Computed values

We ran DD-r2SCAN on Ga on As's site in zinc-blende GaAs (F-43m) (net spin 1 μB at charge -1 and 0 μB at charge -2) (remark: such values missed their lab check) and found that its Franck–Condon relaxation energy in charge state -1 after a vertical transition from charge state -2 is 0.18 eV, its S (q = -1, from the q = -2 geometry) is 11, its effective phonon energy ħΩ in charge state -1, along the -1/-2 configuration coordinate is 16 meV, its Franck–Condon relaxation energy in charge state -2 after a vertical transition from charge state -1 is 0.24 eV, its S (q = -2, from the q = -1 geometry) is 12 and its effective phonon energy ħΩ in charge state -2, along the -1/-2 configuration coordinate is 20 meV.
When an O atom (of a hydroxyl; neighbours Ga at 1.85 Å (which has 4 O), Zn at 2.10 Å (4 O), Zn at 2.23 Å (3 O); H at 1.017 Å; 1.02 Å from the defect) at interstitial H (charge -1; as a hydroxyl; nearest metals Ga at 2.2 Å, Zn at 2.4 Å, Zn at 2.5 Å, Ga at 2.5 Å and Zn at 2.6 Å) in amorphous In-Ga-Zn oxide (In:Ga:Zn = 1:2:1) is calculated with HSE06 ΔSCF on r2SCAN geometries (remark: a learned potential made the glass; metals trap two of the electrons, and in HSE06 such forms are almost never as stable as charge +1; includes a lasting rearrangement of the glass; without the cell's charged background, about 0.2 eV higher per unit of positive charge), the XPS chemical shift ΔE_b of the O 1s level relative to its mean in the defect-free film is 0.68 eV.
When gaseous Sn(hmds)(OH)⁺ (doublet, cation of: (bis(trimethylsilyl)amido)(hydroxo)tin) is calculated with ωB97X-D3(BJ), the vibrational zero-point energy is 6.599 eV.
When molybdenum diffusion along the CSL heterointerface of Rh(111) and Al-terminated α-phase Al2O3(0001) (3:1 coincidence cell, rotation angle 30°, Al2O3 strained by -2.2% and -2.2%) is calculated with r2SCAN (remark: this method missed its lab check; an idealized interface; the cell's two interfaces act on each other across the thin layer), the sum of migration energy along [-101] and any defect formation energy is 2.69 eV, the sum of migration energy along [1-21] and any defect formation energy is 2.69 eV, the activation energy in the easiest direction minus the bulk value is -1.25 eV and the segregation-corrected activation energy difference, Q_gb + E_seg − Q_bulk (easiest direction) is -1.53 eV.
We ran transition-state theory on HSE06-D3(BJ)//r2SCAN+rVV10 on the reaction O-SnCl3* + H2O → O-SnCl2(OH)* + HCl (co-reactant's ligand exchange; following O-H* + SnCl4 → O-SnCl3* + HCl; the grafted Sn is bonded to one O and one OH of the surface) on hydroxylated wurtzite ZnO(0001), with 5.6 bridging OH per nm² (1.08 nm² cell) (remark: r2SCAN+rVV10 missed its lab check on barriers; a higher saddle may lie on the way; the barrier may be largely the molecule's release from another site; the polar slab has an unscreened field; the products lie above the transition state; the saddle may be that of another motion) and found that its log₁₀ of the rate of crossing the barrier from the gas, per free site, in s⁻¹, at p = 1 Torr and T = 300 °C is 0.6, its log₁₀ of the rate of crossing the barrier from the gas, per free site, in s⁻¹, at p = 1 Torr and T = 400 °C is 0.9, its log₁₀ of the first-order rate constant for reaction from the adsorbed state, in s⁻¹, at 100 °C is -6.5, its log₁₀ of the first-order rate constant for reaction from the adsorbed state, in s⁻¹, at 200 °C is -2.2, its log₁₀ of the first-order rate constant for reaction from the adsorbed state, in s⁻¹, at 300 °C is 0.7 and its log₁₀ of the first-order rate constant for reaction from the adsorbed state, in s⁻¹, at 400 °C is 2.7.
When a single Cl adatom on Ta(100) is calculated with RPBE (remark: not checked against measurements), the E_ads (vs. isolated atom, negative = bound) is -4.259 eV.
We ran PBEsol on HSE06 geometries on silver incorporated on the gallium sublattice (Ag(Ga)) in wurtzite gallium(III) nitride (charge -1, spin 1/2, about C3v symmetry, nucleus: Ga with 4 N at 1.95 to 1.96 Å, 7.3 Å from the atom with the most spin) and found that its ⁶⁹Ga quadrupole coupling constant is -0.63 MHz and its spin-up minus spin-down electron count in the atom's Voronoi cell is 0.002 electrons.
We ran r2SCAN on HSE06 geometries on a complex of lanthanum incorporated on the hafnium sublattice and lanthanum incorporated on the hafnium sublattice (La(Hf)–La(Hf)) in ferroelectric orthorhombic hafnium dioxide (charge -1, spin 1/2, about C1 symmetry, nucleus: Hf with 7 O at 2.10 to 2.15 Å, 2.13 Å from the atom with the most spin) (remark: this charge is never the stable one; the defect's images may have set the spin's place; the electron may be partly the host's own) and found that its spin-up minus spin-down electron count in the atom's Voronoi cell is -0.007 electrons.
We ran r2SCAN+rVV10//rev-vdW-DF2 on RhCl adsorbed on the mixed aluminum/rhodium-terminated (110) face of RhAl already covered with 5.9 Al(CH3) species per square nanometer (in-plane cell area 1.01 nm²) (remark: the same calculation in rev-vdW-DF2 missed its lab check on clean surfaces) and found that its energy of formation from Rh(s), HCl(g) and H2(g) is -1.48 eV and its adsorption energy difference from the bare surface (positive if weaker) is -1.23 eV.
When an extra V atom in amorphous W39Si23N38 (relaxed from the largest voids, mean over sites) is calculated with r2SCAN (remark: a learned potential made the glass), the atoms-in-molecules (AIM) charge on V at the saddle of the easiest diffusion jump is 1.28 e, the volume of the Bader basin of V at the easiest hop's saddle is 10.8 Å^3, the local moment on the V atom at the top of the lowest migration barrier is 1.60 Bohr magnetons and the minimum V–neighbour separation at the saddle point of the most facile hop is 1.94 Å.
When a free-standing (001) film of 6 cation layers cut from polar orthorhombic (Pca21) ZrO2 (polar axis c, 1×2 cell, with 2 × (OH⁻ added on the positive face and H⁺ added on the negative face), doped with 1 N for O and 1 F for O per 53 Å² cell, dopants in the outermost cation layer at the polarization's negative face) is calculated with one-shot HSE06 on r2SCAN+rVV10 orbitals and geometries (remark: not checked against measurements; sensitive to the arrangement of H; the k-mesh can miss a band edge), the ionization energy I at the face with positive polarization charge is 7.56 eV, the IP on the negative side of the polarization is 7.39 eV, the EA of the positively polarized surface is 2.37 eV, the EA (negative polar face) is 2.20 eV and the theoretical energy band gap (counting any surface states) is 5.2 eV.
When gaseous Rh(hfac)(NH2)2(CO) (hfac: hexafluoroacetylacetonate) is calculated with ωB97X-D3(BJ), the permanent electric dipole moment (μ) is 3.31 D.
When the etch step (*N)SiF3 + HF(g) + HF(g) → *NH + HF(g) + SiF4(g) (HF breaking the last Si-N back bond, with a second HF as the proton's relay; once the site has reacted with 2 HF; the site also has a dative bond to *NH2) on amorphous Si3N4 with 4.3 NH2 and 4.3 NH per nm² (at the Si that starts bonded to F at 1.61, F at 1.61, F at 1.63, N at 1.73 and N at 2.15 Å, whose 1.73 Å bond breaks, 1.16 nm² cell) is calculated with HSE06-D3(BJ)//r2SCAN+rVV10 with a ωB97M-V cluster correction (remark: r2SCAN+rVV10 missed its lab check on barriers; a barrierless path may exist; a higher saddle may lie on the way; its edge-sharing tetrahedra may be unusually reactive; one patch of a glass that a learned potential made; one site of one small amorphous model; the relay never takes the proton; the saddle covers only part of the step; the surface is metastable, as it has a lower form), the ΔE‡ relative to the adsorbed reactants is 1.59 eV, the transition-state energy relative to the separated reactants is 0.19 eV and the activation barrier in the backward direction from an intermediate is 1.85 eV.
When an N atom (in a molecule with no bond to the surface; bonded to 2 H and C) of intact adsorbed aniline on Ru(0001) fully covered with fcc-site H (at a coverage of 0.99/nm²) is calculated with r2SCAN on r2SCAN+rVV10 geometries, the ground-state Bader charge of N is -1.30 e, the Q_Bader of N (final state, incl. core-hole charge) is -1.33 e and the increase in the adsorbate's Bader electron population with the core hole (an overestimate of the charge transfer) is 0.29.
When a single H2S molecule on free-standing graphene with a 6-atom ring vacancy is calculated with rev-vdW-DF2 on r2SCAN+rVV10 geometries (remark: r2SCAN+rVV10 missed its lab check on the few such cases measured; the molecule can also react with the sheet), the physisorption energy (negative if bound) is -0.276 eV.
We ran collision-limit rate theory on PW6B95-D3(BJ)//ωB97X-D3(BJ) on the gas-phase ligand exchange TiH3I + BH3 → TiH4 + BH2I (remark: not checked against measurements; no saddle was found, and the real rate may be far lower; the pair may be trapped as a complex) and found that its decadic logarithm of an upper limit on the reaction rate constant in cm³ per molecule per second at 100 °C in the high-pressure limit is -26.9, its decadic logarithm of an upper limit on the reaction rate constant in cm³ per molecule per second at 200 °C in the high-pressure limit is -23.2, its decadic logarithm of an upper limit on the reaction rate constant in cm³ per molecule per second at 300 °C in the high-pressure limit is -20.8 and its decadic logarithm of an upper limit on the reaction rate constant in cm³ per molecule per second at 400 °C in the high-pressure limit is -19.1.
We ran harmonic transition-state theory on RPBE//rev-vdW-DF2 on the splitting of surface-bound SiH4 into surface-bound SiH3 and H on the Co/Si-terminated (100) face of CoSi already carrying 3.4 CO adsorbates per square nanometer (in-plane cell area 1.17 nm²) (remark: it may split as it lands) and found that its base-10 logarithm of the forward reaction rate constant in s⁻¹ at 200 °C is 11.5, its base-10 logarithm of the forward reaction rate constant in s⁻¹ at 300 °C is 11.9 and its base-10 logarithm of the forward reaction rate constant in s⁻¹ at 400 °C is 12.1.
When the reaction Al(Me-amd)(CH3)* → Al(Me-amd)* + CH3* on Al-terminated NiAl(100) (Me-amd: N,N'-dimethylacetamidinate) is calculated with optB88-vdW//rev-vdW-DF2 (remark: this method puts whole depositions too far uphill), the reaction energy at infinite separation of the adsorbed species is 0.03 eV.
When an isolated Hf adatom at a close-packed step edge of Nb(110) is calculated with PBEsol (remark: the same calculation in r2SCAN+rVV10 missed its lab check on metal adatoms), the adatom binding energy at the foot of the step, relative to the free atom (negative if bound) is -7.101 eV.
We ran HISS on oxygen interstitial (O_i) in amorphous In-Ga oxide with In:Ga = 3:1 (site hosting a peroxide (O–O) dimer at q = 0, O neighbours In at 2.11, 2.13 Å, partner O neighbours In at 2.12 Å and Ga at 2.14 Å, n-type limit with E_F at the CBM, O chemical potential from ½O2) (remark: a learned potential made the glass; not checked against measurements, and a related check on crystals missed; one site in one model; includes a lasting rearrangement of the glass) and found that its E^f (q = -2) is -1.68 eV.
When a tetragonal PbTiO3(001) film (space group P4mm) between two short-circuited SrO-terminated SrRuO3(001) electrodes (17 cation planes thick, ending in TiO2, cubic perovskite SrRuO3 strained to fit the film, abrupt single-domain model, with Nb in place of all the outermost cations at its top interface, polarized away from the top interface, reached by spontaneous reversal from the opposite polarity) is calculated with RPBE on r2SCAN+rVV10 geometries (remark: not checked against measurements; sensitive to the k-mesh; carriers spilled into the film in r2SCAN+rVV10, so barriers and fields reflect a pinned band edge, not the interface), the through-thickness electric field in the film (positive along P, negative against it) is -1.8 MV/cm.
When a C atom (in C6H10; bonded to 3 H and C; one of 2 alike) of reacted 3-hexyne (turned into C7H13 (with CH3 from the slab, on Si)) on amorphous SiO2 slab with 2.1 –OSiMe3/nm² and 2.1 OH/nm² on its surface (at a coverage of 0.69/nm²) is calculated with HSE06 ΔSCF on r2SCAN+rVV10 geometries (remark: not checked against measurements; one small patch, and a learned potential made the glass; the surface is metastable, as it has a lower form; other products may be lower), the core-level C 1s binding-energy shift (relative to C bonded to 3 H and C in gaseous hexyne) is -1.07 eV.
When initially bare Ir(100), after adsorbing 13.6 O per nm² (1.18 nm² cell) is calculated with r2SCAN+rVV10 (remark: from a provisional projection), the average ICOHP of the O-Ir bonds for added O coordinated to 2 Ir is -4.62 eV and the avg. O-Ir bond order from ICOBI, added O on 2 Ir is 0.60.
When cleavage of WF6* into WF5* + F* on a tetragonal WSi2(112) slab terminated by Si and pre-covered by 3.2 N(CH3)2 per nm² (in-plane cell area 1.24 nm²) is calculated with rev-vdW-DF2, the transition-state W–F bond length for the bond being broken is 2.79 Å, the imaginary frequency of the transition state (magnitude, rigid slab) is 69 cm^-1, the q_ads(TS), net Bader charge is -1.67 e and the ZPVE correction to the forward barrier height is 0.01 eV.